Compound & Symmetry & Case & Functional & Remark & Result \\
\hline
amorphous InGaZnO4 of low density (5.53 g/cm³) & - & Ga atom (bonded to 4 O; 3.83 Å from the defect) at an O vacancy (charge 0; the missing O was bonded to 1 Ga and 2 Zn; nearest metals Zn at 1.7 Å, Ga at 1.9 Å, Zn at 2.5 Å, Zn at 3.3 Å and Ga at 3.8 Å) & r²SCAN & not checked against measurements; a learned potential made the glass; it may ionize in a larger cell; with the core hole its sign may differ & Ga 1s binding energy shift in the initial-state approximation, relative to the Ga mean in the pristine film 0.07 eV; initial-state Ga 1s core-level binding energy shift relative to the same atom in the defect-free structure 0.13 eV \\
monoclinic ZrO$_2$ & - & point defect Ti$_{\mathrm{Zr}}$, charge -2, spin 1, about C1 symmetry, nucleus: O with 3 Zr at 2.11 to 2.19 Å and 1 Ti at 2.31 Å, 2.31 Å from the atom with the most spin & r2SCAN on HSE06 geometries & - & ¹⁷O quadrupole coupling constant -0.82 MHz; ∫(ρ↑ − ρ↓) dV over the atom's Voronoi cell 0.026 electrons \\
amorphous In-Zn oxide (In:Zn = 1:5) & - & O atom (bonded to 4 Zn; 3.00 Å from the defect) at an O vacancy holding one H (charge +1; as H on metal; the missing O was bonded to 1 In and 4 Zn; nearest metals Zn at 1.8 Å, Zn at 2.2 Å, In at 2.2 Å, Zn at 2.6 Å and Zn at 2.7 Å) & LAK on r2SCAN geometries & such values missed their lab check; a learned potential made the glass & electric quadrupole coupling constant C_Q of the O-17 nucleus 3.08 MHz \\
gaseous dimethoxydimethylsilane (SiMe2(OMe)2) & - & Si atom (bonded to 2 O and 2 C), isolated molecule & RPBE ΔSCF on r2SCAN+rVV10 geometries & - & vacuum-referenced Si 2p3/2 core-level binding energy calibrated against one experimental peak 106.70 eV; Si 2p3/2 binding energy shift relative to Si bonded to 4 H in gas-phase SiH$_4$ -0.40 eV \\
gaseous Mg(allyl)2 & - & name: bis(allyl)magnesium & B2GP-PLYP-D3(BJ)//ωB97X-D3(BJ) & not checked against measurements & vertical ionisation energy (VIE) 7.68 eV; AIE 7.20 eV; adiabatic EA with rearrangement of the anion 0.32 eV; VDE of the anion after isomerisation 1.06 eV \\
1T-HfS$_2$ & P$\bar{3}$m1 & point defect Zn$_{\mathrm{i}}$ & HSE & - & nearest-neighbor Zn-S distance (charge state +2) 2.52 Å \\
a free-standing (100) film of 6 cation layers cut from polar orthorhombic (Pca21) Hf0.5Zr0.5O2 & - & polar axis c, Hf and Zr in alternate planes, 1×2 cell, bare, doped with 2 La for Hf and 1 O vacancy per 51 Å² cell, dopants in the second cation layer at the face with the lower vacuum level before doping & r2SCAN+rVV10 & not checked against measurements; the k-mesh can miss a band edge & ionisation energy (face with the higher vacuum level before doping) 7.59 eV; ionisation energy (face with the lower vacuum level before doping) 6.51 eV; electron affinity (face with the higher vacuum level before doping) 4.19 eV; electron affinity (face with the lower vacuum level before doping) 3.11 eV; calculated energy band gap (counting any surface states) 3.40 eV \\
reaction N2* → 2 N* on Si-terminated MnP-type RhSi(011) (axes b < a < c) & - & - & rev-vdW-DF2 & this method missed its lab check; a much lower path may exist & forward barrier E$_a$,fwd, referenced to the adsorbed reactant 3.02 eV; transition-state level on the energy profile, with the gas-phase reactant as zero 2.91 eV \\